LAK on r²SCAN geometries predicts that a Zn atom (neighbours O at 1.92, 1.96, 1.99 and 2.20 Å; H at 1.68 Å; nearest metal Ga at 2.99 Å; 1.68 Å from the defect) at interstitial H (charge 0; as H on metal; nearest metals Zn at 1.7 Å, Ga at 2.1 Å, Ga at 2.6 Å, In at 2.9 Å and In at 3.3 Å) in amorphous InGaZnO4 (cooled at 3 K/ps) (remark: a learned potential made the glass; the structure isn't a minimum in HSE06; this form is never the stable one in HSE06) has a s-orbital spin population in the atom's PAW sphere of -0.015 electrons, a p-orbital spin population in the atom's PAW sphere of -0.008 electrons and a net spin of d character in the atom's projector augmented-wave sphere of 0.116 electrons.

one-shot HSE06 on r²SCAN+rVV10 orbitals and geometries predicts that a freestanding (110)-oriented Hf₀.₅Zr₀.₅O₂ thin film 8 cation layers thick, cut from the ferroelectric orthorhombic Pca2_1 phase (polar axis c, Hf and Zr in alternate planes, with 2 × (O replaced by 2 F) on each face per 37 Å² cell) (remark: not checked against measurements) has an E_surf (mean of both faces, relative to the crystal and free HF and H2O at 0 K) of -0.54 J m-2, a relative energy ΔE with the bulk m-phase (P21/c) and isolated HF and H₂O at 0 K as reference states of -87.5 meV per cation, an E(parent bulk) − E(monoclinic P21/c bulk) of 66.7 meV per cation, a formation energy of the F-substituted slab from the clean slab and HF with loss of H₂O, per O replaced by 2 F (negative if favourable) of -2.446 eV and an ionisation energy change ΔIE from the bare film (bulk band-edge reference, two-face average) of 3.49 eV.

ωB97M-V with measured sublimation enthalpies gives the reaction MoO2(acac)2(g) + 1/4 O2(g) → Mo(s) + 7/2 CH3CHO(g) + 3 CO(g) (acac: acetylacetonate) (remark: this method missed its lab check) a reaction enthalpy at 298 K of 2.66 eV.

r²SCAN+rVV10 gives a full inhibitor layer of hexafluoroacetylacetone (enol) (bound by Hhfac → C5HO2F6* + ½ H2) on W (110), bare (1.48 nm² cell, 2.0 molecules per nm²) a mean interatomic distance of the O-W bonds to the surface of 2.13 Å, a mean interatomic distance of the C-W bonds to the surface of 2.33 Å, a mean interatomic distance of the F-W bonds to the surface of 2.45 Å, a mean Bader charge of the largest adsorbed fragment of a molecule of -2.18 e and a supercell dipole moment change from the uninhibited surface, positive when the positive end points to the vacuum of -0.23 e Å.

ωB97M-V//ωB97X-D3(BJ) gives gaseous Al(NEt2)3 (name: tris(diethylamido)aluminium) (remark: not checked against measurements; the ion is at best metastable) an adiabatic electron affinity Eea of -0.33 eV and a vertical detachment energy of the anion of 0.65 eV.

PBE0-D3(BJ)//ωB97X-D3(BJ) predicts that the gas-phase dissociative ionization e⁻ + SiMeF3 → SiMeF2⁺ + F + 2 e⁻ (remark: not checked against measurements) has a thermochemical threshold at 0 K of 14.53 eV.

HISS gives a C dangling bond back-bonded to three Si atoms near the SiO₂/4H-SiC(11̄00) interface (1.4 Å into the 4H-SiC from interface 2) (remark: one site in one model; the same calculation in HSE06 failed its lab check) a trap energy ET − EV for the 0/-1 transition, with EV of 4H-SiC of 2.17 eV.

transition-state theory on r²SCAN+rVV10 with PBEsol's prefactor predicts that a single Rh adatom at an A step (with a square microfacet), with In in every second site of its edge, of Rh(111) (remark: this method missed its lab check on barriers; the slab's magnetism may be an artefact; the added element's arrangement is assumed) has a rate constant k(25 °C) per path for hops along the step's lower edge of 7.3 s⁻¹, a rate constant k(100 °C) per path for hops along the step's lower edge of 1700 s⁻¹, a rate constant k(250 °C) per path for hops along the step's lower edge of 820000 s⁻¹ and a rate constant k(400 °C) per path for hops along the step's lower edge of 2.5e+07 s⁻¹.

ωB97M-V without VV10//ωB97X-D3(BJ) gives gaseous PHCl (name: chlorohydridophosphorus) (remark: not checked against measurements) a mean electronic polarisability at zero frequency of 6.25 Å³.

DD-r²SCAN gives a vanadium-for-Si substitution in low quartz (SiO₂) (net spin 1 μB at charge 0 and 2 μB at charge -1) (remark: such values missed their lab check) a vertical emission energy for radiative electron capture at charge state 0 of 3.16 eV, an optical ionization energy (vertical) for electron detrapping from charge -1 of 6.07 eV, an Eem^vert (h⁺ capture, initial q = -1) of 4.51 eV and a vertical valence-band-to-defect transition energy, initial charge 0 of 7.42 eV.

DD-RSH-CAM gives interstitial W (Wᵢ) in cassiterite (SnO₂) (remark: this charge state isn't settled) a minimum W–O interatomic distance in charge state +4 of 1.83 Å and a minimum W–O interatomic distance in charge state +3 of 1.90 Å.

r²SCAN+rVV10//rev-vdW-DF2 predicts that RuO₃(OH)* dissociation into RuO₃* and OH* on Ru(101̄1) (remark: the same calculation in rev-vdW-DF2 missed its lab check; a bond is so stretched that an adsorbate may be little more than its pieces) has a reaction barrier measured from the adsorbed reactant of 0.52 eV.

r²SCAN+rVV10 predicts that the band of the antisymmetric deformation of SiH3 bonded to Si (2 modes per cell) at the reacting site after the step Si2H6(g) → Si2H5* + H* (at an adatom and the nearest rest atom (bare Si and bare Si)) on clean Si(111)-2×2 with adatoms (1.5 nm² cell) (remark: not checked against measurements; this method's intensities are noisy on Si and Ge, and weak ones by twofold or more; the product may have lower forms) has an IR band intensity per simulation cell (electric field along the surface normal) of 38 km/mol.

rev-vdW-DF2 gives the band of the Hf-O stretch of OH bonded to Hf (mixed with the motion of the slab's own bonds; one mode per cell) at the reacting site before the step O-H* + HfBr4 → O-HfBr3* + HBr on hydroxylated (1̄11)-oriented monoclinic HfO₂ surface with 2.3 × 10¹⁴ terminal and 2.3 × 10¹⁴ bridging OH per cm² (1.3 nm² cell) a mean bond distance of the stretching bonds of 2.050 Å.

r²SCAN+rVV10 gives the reaction MoOF4 → MoOF3* + F* on amorphous MoO3 with 4.1 OH per nm² (a model of molybdenum's native oxide) (1.46 nm² cell) (remark: not checked against measurements; one patch of a glass that a learned potential made) a ΔE_rxn (separated reactants → adsorbed products) of -0.82 eV.

harmonic transition-state theory on rev-vdW-DF2 gives the reaction IrCp(CO)2* → IrCp(CO)* + CO* on Si-terminated IrSi(011) (axes b < a < c) (remark: this method missed its lab check on barriers) a log₁₀ of the forward rate constant kf (s⁻¹) at 200 °C of 11.5, a log₁₀ of the forward rate constant kf (s⁻¹) at 300 °C of 11.9, a log₁₀ of the forward rate constant kf (s⁻¹) at 400 °C of 12.1, a log10 of the site-normalized backward rate constant in s⁻¹ at unit coverages, 300 °C of 8.8 and a log10 of the fraction of gas-phase collisions with the surface that lead to reaction at 300 °C of 0.0.

ωB97M-V//r²SCAN+rVV10 gives the etch step *Ti + *OH + HF(g) + H2O(g) → *Ti-F + H2O(g) + H2O(g) (HF turning OH into H2O, with H2O as the proton's relay) on hydroxylated anatase TiO₂(001) with 4.7 μ1-OH per nm² (1.28 nm² cell) (remark: not checked against measurements) a pre-reaction coadsorption energy of both molecules, negative when bound of -1.29 eV.

r²SCAN predicts that an In atom (neighbours O at 2.03, 2.09, 2.13, 2.19 and 2.30 Å; nearest metal Ga at 2.83 Å; 2.17 Å from the defect) at an O vacancy (charge +2; the missing O was bonded to 1 In and 2 Ga; nearest metals In at 2.2 Å, Ga at 2.7 Å, Ga at 2.8 Å, In at 3.3 Å and Ga at 3.5 Å) in amorphous oxide with a metal composition of In:Ga:Zn = 1:4:1 (remark: not checked against measurements; a learned potential made the glass; without the cell's charged background, about 0.2 eV higher per unit of positive charge; with the core hole its sign may differ) has an initial-state contribution to the In 1s binding energy shift from the average over In atoms in the defect-free film of 0.49 eV and a change in the atom's initial-state In 1s binding energy on introducing the defect of 0.80 eV.

PBEsol with spin–orbit coupling + Boltzmann transport gives fcc Ir(211) slab with a clean, flat surface (primitive surface cell) (remark: the same calculation in r2SCAN missed its lab check) a 1 − p, with p the Fuchs specularity parameter (0 for specular reflection) of 0.651, a thickness-normalized surface resistivity contribution, Δρ·t per surface, thick film, current-direction average of 4.64 μΩ cm nm, a (ρ_film − ρ0)·t/2 for a thick film with two identical surfaces, j ∥ [011̄] of 3.65 μΩ cm nm, a (ρ_film − ρ0)·t/2 for a thick film with two identical surfaces, j ∥ [11̄1̄] of 5.63 μΩ cm nm, a degree of diffuse electron scattering 1 - p without relaxation (0 when purely specular) of 0.654 and a surface-scattering contribution to the resistivity–thickness product per surface, thick-film limit, for fully diffuse scattering (p = 0) of 7.12 μΩ cm nm.

r²SCAN gives interstitial O in amorphous In-Zn oxide (In:Zn = 1:5) (charge -1, with O bonded to Zn at 1.92 Å, In at 2.14 Å, In at 2.16 Å) (remark: a learned potential made the glass; a lower form of another sort isn't counted) a Bader charge on that O atom of -0.98 e.

r²SCAN-D4//ωB97X-D3(BJ) predicts that the reaction BeI₂(g) + e⁻ → BeI⁺(g) + I(g) + 2e⁻ (remark: not checked against measurements) has a thermochemical threshold at 0 K of 12.25 eV.

GGA-PBEsol predicts that antipolar orthorhombic (Pbca) ZrO2 with Y on 12.5% of the cation sites and compensating vacancies on 3.12% of the O sites (stress-free, one quasi-random Zr28Y4O62 cell) (remark: not checked against measurements; a more distorted form of the stress-free polar phase is lower) has a relative energy with respect to the ferroelectric Pca2_1 phase of -15.0 meV per formula unit.

r²SCAN gives an O atom (bonded to 2 Ga and 2 Zn; 3.90 Å from the defect) at interstitial H (charge -1; as a hydroxyl; nearest metals Ga at 2.2 Å, Ga at 2.4 Å, Zn at 2.4 Å, Zn at 2.6 Å and Zn at 2.7 Å) in amorphous gallium zinc oxide with an atomic Ga:Zn ratio of 1:1 (remark: not checked against measurements; a learned potential made the glass; metals trap two of the electrons, and in HSE06 such forms are almost never as stable as charge +1; includes a lasting rearrangement of the glass; without the cell's charged background, about 0.2 eV higher per unit of positive charge; with the core hole its sign may differ) an initial-state contribution to the O 1s binding energy shift from the average over O atoms in the defect-free film of 0.38 eV and a change in the atom's initial-state O 1s binding energy on introducing the defect of 0.00 eV.

r²SCAN+rVV10 gives initially bare Cu(110), after adsorbing 8.4 I per nm² (0.72 nm² cell) (remark: a rebuilt layer, which a real surface needn't reach; from a provisional projection) a mean ICOHP per I–Cu bond, added I with 2 Cu neighbours of -1.49 eV and a mean I-Cu bond order (ICOBI) for added I bonded to 2 Cu of 0.25.